First-principles data

Compound; Space group; Theory; Hole effective mass m_h* harmonically averaged over directions [m_e]
tetragonal AgCuZnSiTe4; I-4; rev-vdW-DF2; 0.156